harmonic transition-state theory on optB88-vdW//rev-vdW-DF2 run on reaction Ni(tmeda)Cl2* + SiI3* → Ni(tmeda)Cl* + SiClI3* on Ni/Si-terminated NiSi(010) (axes b < a < c), tmeda: tetramethylethylenediamine (remark: the same calculation in rev-vdW-DF2 missed its lab check on barriers; an adsorbate has partly split; the surface itself rearranges; a reactant or product has no intact minimum; further bonds break past the saddle) finished: log10 of the forward rate constant in site⁻¹ s⁻¹ at 200 °C and unit coverages = 5.6, log10 of the forward rate constant in site⁻¹ s⁻¹ at 300 °C and unit coverages = 6.8, log10 of the forward rate constant in site⁻¹ s⁻¹ at 400 °C and unit coverages = 7.6
harmonic transition-state theory on r²SCAN+rVV10//rev-vdW-DF2 run on reaction Ir(acac)(CO)* → Ir(acac)* + CO* on Si-terminated IrSi(011) (axes b < a < c), acac: acetylacetonate (remark: the same calculation in rev-vdW-DF2 missed its lab check on barriers) finished: log10(kf/s⁻¹) at 200 °C = -4.9, log10(kf/s⁻¹) at 300 °C = -1.8, log10(kf/s⁻¹) at 400 °C = 0.3, log10 of the backward rate constant in site⁻¹ s⁻¹ at 300 °C and unit coverages = 8.6
harmonic transition-state theory on r²SCAN+rVV10//rev-vdW-DF2 run on reaction Rh(C2H4)2(Cp)* → Rh(C2H4)2* + (Cp)* on Rh(111) precovered with 5.1 O per nm², A = 1.57 nm² (remark: the same calculation in rev-vdW-DF2 missed its lab check on clean surfaces' barriers; the energy of spin polarization is rev-vdW-DF2's; only an estimate, as no saddle converged; the slab's lower magnetic state isn't used; may be too fast, as any rise to the separated fragments isn't counted) finished: log10(kf/s⁻¹) at 200 °C = 3.5, log10(kf/s⁻¹) at 300 °C = 5.0, log10(kf/s⁻¹) at 400 °C = 6.1
harmonic transition-state theory on optB88-vdW//rev-vdW-DF2 run on the reaction Al(CH2CHCH2)(CH3)2* → Al(CH3)2* + CH2CHCH2* on Al-terminated NiAl(100) (remark: the same calculation in rev-vdW-DF2 missed its lab check on barriers; no saddle was found on the path; further bonds break past the saddle) finished: log10(kf/s⁻¹) at 200 °C = 12.0, log10(kf/s⁻¹) at 300 °C = 12.4, log10(kf/s⁻¹) at 400 °C = 12.7, log10 of the backward rate constant in site⁻¹ s⁻¹ at 300 °C and unit coverages = 7.0, log10 γ at 300 °C, γ = reaction probability per gas-surface collision = 0.0
harmonic transition-state theory on r²SCAN+rVV10//rev-vdW-DF2 run on the reaction ScCp2Cl* → Sc(cyclo[CCHCHCHCH])CpCl* + H* on Al/Sc-terminated Al3Sc(111) precovered with 2.5 (Cp) per nm², 2.03 nm² cell (remark: the same calculation in rev-vdW-DF2 missed its lab check on clean surfaces' barriers; an adsorbed state may be short-lived; the surface itself rearranges; may be too fast, as any rise to the separated fragments isn't counted) finished: log10(kf/s⁻¹) at 200 °C = 0.8, log10(kf/s⁻¹) at 300 °C = 2.7, log10(kf/s⁻¹) at 400 °C = 4.1
harmonic transition-state theory on RPBE//rev-vdW-DF2 run on COH(ads) → OH(ads) + C(ads) on the mixed Al/Cu-terminated θ-CuAl2(101) surface finished: log10(kf/s⁻¹) at 200 °C = 11.9, log10(kf/s⁻¹) at 300 °C = 12.2, log10(kf/s⁻¹) at 400 °C = 12.3
harmonic transition-state theory on RPBE//rev-vdW-DF2 run on Si3H8* dissociation to SiH3SiHSiH3* + H* on the (112) face of Si-terminated tetragonal MoSi2 carrying 2.4 (CH3)3CN per nm², A = 1.65 nm² (remark: the barrier may be too low, as DFT didn't follow the whole path; the reactant is unbound in this method, so this means little) finished: log10(kf/s⁻¹) at 200 °C = 0.3, log10(kf/s⁻¹) at 300 °C = 2.3, log10(kf/s⁻¹) at 400 °C = 3.7
harmonic transition-state theory on r²SCAN+rVV10//rev-vdW-DF2 run on reaction Ru(cymene)(tmm)* → Ru(cymene)* + tmm* on Ru(0001) precovered with 5.0 O per nm², 1.59 nm² cell, cymene: p-cymene, tmm: trimethylenemethane (remark: the same calculation in rev-vdW-DF2 missed its lab check on clean surfaces' barriers; the path may rise further; only an estimate, as no saddle converged; may be too fast, as any rise to the separated fragments isn't counted) finished: log10(kf/s⁻¹) at 200 °C = -1.0, log10(kf/s⁻¹) at 300 °C = 1.5, log10(kf/s⁻¹) at 400 °C = 3.3
harmonic transition-state theory on r²SCAN+rVV10//rev-vdW-DF2 run on reaction MoO2(acac)2* → MoO2(acac)* + acac* on Mo(321) precovered with 9.0 NH per nm², 1.67 nm² cell, acac: acetylacetonate (remark: the same calculation in rev-vdW-DF2 missed its lab check on clean surfaces' barriers; the layer rearranges into a higher form than its reference, and a lower one may exist; the barrier may be far too high, as the path may not begin at the reactant's lowest pose; the surface itself rearranges; the search may have missed a lower arrangement of the layer; only an estimate, as no saddle converged; may be too fast, as any rise to the separated fragments isn't counted) finished: log10(kf/s⁻¹) at 200 °C = -1.6, log10(kf/s⁻¹) at 300 °C = 1.0, log10(kf/s⁻¹) at 400 °C = 2.9
harmonic transition-state theory on optB88-vdW//rev-vdW-DF2 run on surface reaction CH3CH(CH3)OH(ads) → CH3CH(CH3)O(ads) + H(ads) on Ir(111) precovered with 1.9 ethylcyclopentadienyl groups per nm², A = 1.61 nm² (remark: the same calculation in rev-vdW-DF2 missed its lab check on clean surfaces' barriers; may be too fast, as any rise to the separated fragments isn't counted) finished: log10(kf/s⁻¹) at 200 °C = 8.1, log10(kf/s⁻¹) at 300 °C = 8.8, log10(kf/s⁻¹) at 400 °C = 9.3
harmonic transition-state theory on rev-vdW-DF2 run on reaction AlH(iPr-amd)* → AlH* + iPr-amd* on Co(0001), iPr-amd: N,N'-diisopropylacetamidinate (remark: this method missed its lab check on barriers) finished: log10(kf/s⁻¹) at 200 °C = 7.2, log10(kf/s⁻¹) at 300 °C = 8.2, log10(kf/s⁻¹) at 400 °C = 8.9
harmonic transition-state theory on r²SCAN+rVV10//rev-vdW-DF2 run on loss of one H atom from adsorbed Hf(NH3)Cl to the Hf/N-terminated HfN(100) surface, leaving Hf(NH2)Cl* and H* (remark: the same calculation in rev-vdW-DF2 missed its lab check on barriers; the barrier may be too low, as DFT didn't follow the whole path) finished: log10(kf/s⁻¹) at 200 °C = 9.9, log10(kf/s⁻¹) at 300 °C = 10.3, log10(kf/s⁻¹) at 400 °C = 10.6, log10 of the backward rate constant in site⁻¹ s⁻¹ at 300 °C and unit coverages = -7.2
harmonic transition-state theory on optB88-vdW//rev-vdW-DF2 run on surface reaction CHCHCHCHCHO_ads → CHCHCHCHCO_ads + H_ads on single-crystal Pt(111) (remark: the same calculation in rev-vdW-DF2 missed its lab check on barriers) finished: log10(kf/s⁻¹) at 200 °C = 7.8, log10(kf/s⁻¹) at 300 °C = 8.6, log10(kf/s⁻¹) at 400 °C = 9.2, log10 of the backward rate constant in site⁻¹ s⁻¹ at 300 °C and unit coverages = 4.4
harmonic transition-state theory on rev-vdW-DF2 run on dissociation of adsorbed Al(N(CH3)2)2Cl into adsorbed Al(N(CH3)2)2 and Cl on Al-terminated Ni2Al3(10-11) (remark: this method missed its lab check on barriers) finished: log10(kf/s⁻¹) at 200 °C = 3.9, log10(kf/s⁻¹) at 300 °C = 5.7, log10(kf/s⁻¹) at 400 °C = 7.0, log10 of the backward rate constant in site⁻¹ s⁻¹ at 300 °C and unit coverages = 8.2, log10 γ at 300 °C, γ = reaction probability per gas-surface collision = 0.0
harmonic transition-state theory on rev-vdW-DF2 run on the reaction TiCpCl3* + Si* → TiCpCl2* + SiCl* on Si/Ti-terminated C54-TiSi2(131) (axes a < b < c) (remark: this method missed its lab check on barriers; the barrier may be too low, as DFT didn't follow the whole path) finished: log10 of the forward rate constant in site⁻¹ s⁻¹ at 200 °C and unit coverages = 5.4, log10 of the forward rate constant in site⁻¹ s⁻¹ at 300 °C and unit coverages = 6.6, log10 of the forward rate constant in site⁻¹ s⁻¹ at 400 °C and unit coverages = 7.4, log10 of the backward rate constant in site⁻¹ s⁻¹ at 300 °C and unit coverages = 2.6
harmonic transition-state theory on optB88-vdW//rev-vdW-DF2 run on surface reaction SiH4* → SiH3* + H* over PtSi(011), Si-terminated, axes b < a < c, with a preadsorbed F density of 5.7 per nm², A = 1.58 nm² (remark: the same calculation in rev-vdW-DF2 missed its lab check on clean surfaces' barriers; the surface itself rearranges; the layer rearranges into a lower form than its reference; it may split as it lands; the layer has a lower arrangement that the search missed; counts from the reactant's rearranged layer) finished: log10(kf/s⁻¹) at 200 °C = 5.1, log10(kf/s⁻¹) at 300 °C = 6.1, log10(kf/s⁻¹) at 400 °C = 6.9